According to r2SCAN+rVV10 with HSE06 band edges, a W<sub>0.75</sub>Mo<sub>0.25</sub>Te<sub>2</sub>/WSSe heterobilayer (remark: this method failed a lab check: barrier for holes) has a barrier height for holes going from the bottom layer to the top layer of -0.385 eV.
According to r2SCAN+rVV10 with HSE06 band edges, a W<sub>0.25</sub>Mo<sub>0.75</sub>Te<sub>2</sub>/MgAl<sub>2</sub>Se<sub>4</sub> heterobilayer (remark: this method failed a lab check: barrier for holes) has a barrier height for holes going from the bottom layer to the top layer of -0.420 eV.
At the r2SCAN+rVV10 with HSE06 band edges level, a PdSe<sub>2</sub>/MoTeS heterobilayer (remark: this method failed a lab check: barrier for holes) shows a barrier height for holes going from the bottom layer to the top layer of -0.200 eV.
According to r2SCAN+rVV10 with HSE06 band edges, a ZrS<sub>3</sub>/Sb<sub>2</sub>Te<sub>2</sub>Se heterobilayer (remark: this method failed a lab check: barrier for holes) has a barrier height for holes going from the bottom layer to the top layer of 1.368 eV.
According to r2SCAN+rVV10 with HSE06 band edges, a W<sub>0.75</sub>Mo<sub>0.25</sub>Te<sub>2</sub>/PtS<sub>2</sub> heterobilayer (remark: this method failed a lab check: barrier for holes) has a barrier height for holes going from the bottom layer to the top layer of -1.954 eV.
At the r2SCAN+rVV10 with HSE06 band edges level, an InSe/MoO<sub>3</sub> heterobilayer (remark: unreliable, as it has next to no gap; this method failed a lab check: barrier for holes) shows a barrier height for holes going from the bottom layer to the top layer of -2.327 eV.
According to r2SCAN+rVV10 with HSE06 band edges, TiNBr on Mo0.25W0.75Te2 (remark: unreliable, as it has next to no gap; this method failed a lab check: barrier for holes) has a barrier height for holes going from the bottom layer to the top layer of 1.315 eV.
At the r2SCAN+rVV10 with HSE06 band edges level, a TiNBr/Bi<sub>2</sub>Te<sub>2</sub>S heterobilayer (remark: unreliable, as it has next to no gap; this method failed a lab check: barrier for holes) shows a barrier height for holes going from the bottom layer to the top layer of 1.214 eV.